First-principles data

rhombohedral LiAsTeO<sub>6</sub> [R3] by r2SCAN => incompressibility 151 GPa
tetragonal Ba<sub>3</sub>Sc<sub>2</sub>O<sub>5</sub>Cl<sub>2</sub> [I4/mmm] by r2SCAN => incompressibility 73 GPa